According to AM05, substitutional Ga on the Zn site in cubic zinc peroxide (1 in 16) (remark: doubtful: it includes the strain energy of another functional's geometry) has an energy of substitution of 0.80 eV.
At the PBEsol level, substitutional Mn on the vanadium site (next to 1 Al, 7 Cr and 6 V) in V6Cr5Al in C2/m, No. 12 (1 in 12) shows an energy of substitution of -0.07 eV.
At the r2SCAN level, substitutional P on the O site in pyrite-type stannic oxide (1 in 16) shows an energy of substitution of 6.19 eV.
At the r2SCAN level, substitutional Pb on the Ga site in CrPt6Ga in P4/mmm, No. 123 (1 in 4) shows an energy of substitution of 1.67 eV.
According to r2SCAN, Ga substituting for In (4-fold site) in CaMnIn4S8 in R3m (1 in 8) (remark: not the ground state) has an energy of substitution of 0.46 eV.
According to r2SCAN+D3(BJ)-ATM, Au substituting for Pd in Cs2PdSb2 in C2/c (1 in 6) has an energy of substitution of 0.71 eV.
According to r2SCAN, substitutional Se on the Te site (3-fold site) in BaScAuTe3 in Cmcm, No. 63 (1 in 18) has an energy of substitution of -0.46 eV.
At the HSE06 level, Zn substituting for Cu in SrAuCuSi2 in I-4m2 (1 in 5) (remark: doubtful: it includes the strain energy of another functional's geometry) shows an energy of substitution of -0.09 eV.
At the PBEsol level, substitutional Co on the Rh site in HfRhNi2 in P4/mmm, No. 123 (1 in 8) shows an energy of substitution of 0.83 eV.
According to PET-OMat-S+D3(BJ) (machine-learned potential), substitutional Zn on the B site (next to 4 N) in B5N3P2 in Imm2, No. 44 (1 in 35) has an energy of substitution of 1.53 eV.
At the PBEsol level, substitutional Ir on the Mg site in magnesium metasilicate post-perovskite in Cmcm, No. 63 (1 in 6) shows an energy of substitution of 8.61 eV.
At the optB88-vdW level, substitutional As on the Ga site in MgPt5Ga in P4/mmm, No. 123 (1 in 4) (remark: doubtful: it includes the strain energy of another functional's geometry) shows an energy of substitution of 0.29 eV.